First-principles data

At the r2SCAN meta-GGA level, Th2Mn2Ge2C (C2/m) shows an EFG Vzz (Th) of -17.6 ×10²¹ V/m², an EFG asymmetry parameter η at the Th site of 0.50, a Th NQCC (absolute value) of 1321 MHz, a position of the highest-frequency peak in the thorium NQR spectrum of 379 MHz, an EFG Vzz (Mn) of -5.06 ×10²¹ V/m² and an EFG asymmetry parameter η at the Mn site of 0.03.
According to r²SCAN+rVV10, tetragonal In2MgPo4 (I-42m) has an EFG Vzz (Mg) of 0.40 ×10²¹ V/m², an EFG asymmetry parameter η at the Mg site of 0.00, a Mg NQCC (absolute value) of 1.94 MHz, a position of the highest-frequency peak in the magnesium NQR spectrum of 0.582 MHz, an EFG Vzz (In) of -1.38 ×10²¹ V/m² and an EFG asymmetry parameter η at the In site of 0.00.
At the r²SCAN+U level, triclinic MnSb4O12 (P1) shows an EFG Vzz (Mn) of 2.09 ×10²¹ V/m², an EFG asymmetry parameter η at the Mn site of 0.98, a Mn NQCC (absolute value) of 16.7 MHz and a position of the highest-frequency peak in the manganese NQR spectrum of 4.43 MHz.
According to r²SCAN+rVV10, trigonal TbCaKBr6 (P-31c) has an EFG Vzz (K) of 0.076 ×10²¹ V/m², an EFG asymmetry parameter η at the K site of 0.00, a K NQCC (absolute value) of 0.110 MHz, a position of the highest-frequency peak in the potassium NQR spectrum of 0.055 MHz, an EFG Vzz (Ca) of 0.17 ×10²¹ V/m² and an EFG asymmetry parameter η at the Ca site of 0.00.
At the r2SCAN meta-GGA level, ScZrTi2As2 (I4mm) shows an EFG Vzz (Sc) of -2.42 ×10²¹ V/m², an EFG asymmetry parameter η at the Sc site of 0.00, a Sc NQCC (absolute value) of 12.9 MHz, a position of the highest-frequency peak in the scandium NQR spectrum of 2.76 MHz, an EFG Vzz (Zr) of -6.01 ×10²¹ V/m² and an EFG asymmetry parameter η at the Zr site of 0.02.
According to r2SCAN meta-GGA, rhombohedral KTe3O6F (R-3) has an EFG Vzz (F) of -5.29 ×10²¹ V/m² and an EFG asymmetry parameter η at the F site of 0.00.
According to r²SCAN+rVV10, triclinic C9H8N2O7S (P-1) has an EFG Vzz (S) of 0.58 ×10²¹ V/m², an EFG asymmetry parameter η at the S site of 0.40, a S NQCC (absolute value) of 0.968 MHz and a position of the highest-frequency peak in the sulfur NQR spectrum of 0.497 MHz.
At the r²SCAN+rVV10 level, C24H20N2O10Pb2 (P-1) shows an EFG Vzz (N) of -9.29 ×10²¹ V/m², an EFG asymmetry parameter η at the N site of 0.19, a N NQCC (absolute value) of 4.59 MHz, a position of the highest-frequency peak in the nitrogen NQR spectrum of 3.66 MHz, an EFG Vzz (Pb) of -24.1 ×10²¹ V/m² and an EFG asymmetry parameter η at the Pb site of 0.74.